DFT results

NaCa$_{4}$Ta$_{3}$O$_{12}$ [No. 229]
functional: HSE06 hybrid DFT
calculated E$_{g}$ (direct): 4.704 eV

Ca$_{4}$PbBi$_{2}$O$_{2}$ [No. 25]
functional: WC
calculated E$_{g}$ (direct): 0.873 eV

Sr$_{2}$ScIn$_{3}$O$_{8}$ [No. 166], same cell size and shape as Sr$_{2}$In$_{3}$GaO$_{8}$
functional: evGW0@r²SCAN
calculated E$_{g}$ (direct): 4.019 eV

C13H6F3I2N [P212121], at 6 GPa
functional: DFT-LDA
calculated E$_{g}$ (direct): 1.521 eV

HfGeO$_{4}$ [No. 65], under biaxial strain of -1.2% in the (100) plane
functional: r²SCANh
calculated E$_{g}$ (direct): 3.255 eV
median optical transition energy: 11.53 eV

K2SnSeTe [P21/m], +1.5% uniaxial strain along [010]
functional: HSE06 hybrid DFT
calculated E$_{g}$ (direct): 1.535 eV
elastic strain energy: 0.770 meV per atom
axial stress under uniaxial loading (tensile positive): 0.464 GPa

C$_{2}$H$_{12}$B$_{2}$N$_{2}$ [No. 14]
functional: GW (G0W0 from r²SCAN)
calculated E$_{g}$ (direct): 9.409 eV

HfAl2F8 [C2/m], on the lattice of HfGa2F8
functional: HSE06 hybrid DFT
calculated E$_{g}$ (direct): 4.030 eV
harmonic mean of the directional hole effective masses: 1.783 m_e

C$_{8}$H$_{6}$BrN$_{3}$O$_{2}$ [No. 2]
functional: DD-r²SCANH
calculated E$_{g}$ (direct): 5.533 eV

CsAlSe$_{2}$ [No. 15]
functional: AM05
calculated E$_{g}$ (direct): 2.825 eV

C9H11ClN2O [P-1]
functional: HISS
calculated E$_{g}$ (direct): 4.135 eV

Cd$_{4}$GeSiO$_{8}$ [No. 10], under biaxial strain of +0.8% in the (010) plane
functional: DFT (PBEsol)
calculated E$_{g}$ (direct): 0.707 eV

CuAl$_{2}$PSe$_{2}$ [No. 119]
functional: HISS
calculated E$_{g}$ (direct): 2.511 eV

LiMnPO$_{5}$ [No. 2]
functional: r2SCAN meta-GGA
calculated E$_{g}$ (direct): 1.418 eV

GaInPAs [Pmm2], at 2 GPa
functional: GW (G0W0 from HSE06)
calculated E$_{g}$ (direct): 1.530 eV

NaHS [P21/m]
functional: DD-PBE0
calculated E$_{g}$ (direct): 5.590 eV

LaAgSeSO$_{8}$ [No. 156], under biaxial strain of +1.2% in the (0001) plane
functional: DFT (PBEsol)
calculated E$_{g}$ (direct): 2.482 eV

Al$_{4}$SnSb$_{2}$Se [No. 121]
functional: HSE12s
calculated E$_{g}$ (direct): 1.518 eV
harmonic mean of the directional hole effective masses: 0.297 m_e

Ga$_{2}$S$_{2}$Te [No. 109]
functional: EV93
calculated E$_{g}$ (direct): 2.605 eV

K$_{2}$Ca$_{2}$SbBi [No. 99]
functional: BLYP
calculated E$_{g}$ (direct): 1.244 eV

SiGe$_{3}$N$_{4}$O$_{2}$ [No. 1], under biaxial strain of +4.5% in the (001) plane
functional: HSE06 hybrid DFT
calculated E$_{g}$ (direct): 4.296 eV
average in-plane stress (tensile positive): 10.94 GPa

AsS [C2/c], at 3 GPa
functional: rev-vdW-DF2
calculated E$_{g}$ (direct): 1.127 eV

C$_{2}$N$_{4}$O$_{4}$Te$_{3}$ [No. 15]
functional: r²SCAN+D3(BJ)-ATM
calculated E$_{g}$ (direct): 0.779 eV

MgSn$_{3}$PbSe$_{5}$ [No. 8], uniaxial strain ∥ [001]: -0.5%
functional: optB88-vdW
calculated E$_{g}$ (direct): 0.597 eV

C$_{2}$H$_{16}$Ga$_{9}$N [No. 4]
functional: DD-PBE0
calculated E$_{g}$ (direct): 2.847 eV

Ba$_{2}$BiBr [No. 166]
functional: HSE06 hybrid DFT
calculated E$_{g}$ (direct): 1.585 eV

CTe$_{2}$ [No. 60], under biaxial strain of -1.2% in the (001) plane
functional: rVV10
calculated E$_{g}$ (direct): 0.564 eV

In$_{2}$Ga$_{2}$STe$_{5}$ [No. 8]
functional: r2SCAN meta-GGA
calculated E$_{g}$ (direct): 0.312 eV

CdSiP2 [I-42d], -2.4% uniaxial strain along [110], other dimensions held
functional: evGW0@PBEsol
calculated E$_{g}$ (direct): 1.875 eV
measured: unstrained CdSiP2 (I-42d): smallest direct gap = 2.65 eV (298 K)

C12H8AuN5O3 [C2], ε_biax = -1.5% in the (001) plane
functional: HSE06+D3(BJ)
calculated E$_{g}$ (direct): 2.324 eV

C$_{16}$H$_{8}$Se$_{3}$ [No. 19], same cell size and shape as C$_{16}$H$_{8}$S$_{3}$
functional: PBE0-1/3
calculated E$_{g}$ (direct): 4.653 eV

CdHg$_{3}$S$_{4}$ [No. 160], uniaxial strain ∥ [1-100]: +2.4%
functional: r2SCAN meta-GGA
remark: doubtful: the gap is so narrow that the bands may be crossed or inverted
calculated E$_{g}$ (direct): 0.036 eV